DFT results

- CoNiSiP [Pmc2_1]: DFT (r2SCAN) shear elastic modulus 112 GPa, Young's modulus 282 GPa
- ordered Cu2MgHf0.5Ti0.5O4 [C2/c]: DFT (r2SCAN) shear elastic modulus 50 GPa, Young's modulus 134 GPa
- Mg4RhPd [P4/nbm]: DFT (r2SCAN) volume 18.6 Å³/atom
- V3Co20B6 [Fm-3m]: DFT (r2SCAN) volume 9.6 Å³/atom